Simulation summary

Crystal	Space group	Case	Method	Remark	Result
monoclinic Cd5HgS6	Cm	-	GGA-PBEsol	-	shortest distance from Cd to its first shell of neighbours 2.524 Å; longest distance from Cd to its first shell of neighbours 2.528 Å
2H-WSe2	-	+3% equibiaxial strain in (0001)	PBE+D3(BJ)	doubtful	mean electronic relative permittivity 13.46
orthorhombic Cd3SeTe2	C222	-	r²SCAN	-	density 6.303 g/cm³; mean distance to the nearest neighbour 2.787 Å; lattice constant a 4.527 Å; lattice constant b 7.612 Å; lattice constant c 10.27 Å; mean distance from the Cd site to its 4 nearest neighbours 2.812 Å
orthorhombic MgCdGa2Al2O8	Imm2	under uniaxial strain of +1% in the [100] direction	CHGNet 0.3.0 (machine-learned potential)	-	energy relative to the unstrained cell 0.519 meV/atom; uniaxial stress, positive in tension 1.536 GPa